First-principles data

| compound | space group | system | functional | electron affinity (EA) [eV] |
|---|---|---|---|---|
| Al2BP3 | No. 44 | (100) facet, film 3.6 angstroms in thickness | HSE06 hybrid DFT | 3.6 |
| Br3CsIn | No. 148 | (10-10) facet, film 4.7 angstroms in thickness | DFT-LDA | 3.5 |